MgHfN2 in I41/amd by a photodiode's simulation (drift-diffusion, with HSE06's gap and carriers and r2SCAN's spectrum) → bandwidth × quantum efficiency 0.00 GHz
Li8SiO6 in P63cm by a photodiode's simulation (drift-diffusion, with HSE06's gap and AMSET on r2SCAN's bands) → bandwidth × quantum efficiency 0.00 GHz, photodiode quantum efficiency (QE) at 193 nm 0.00 %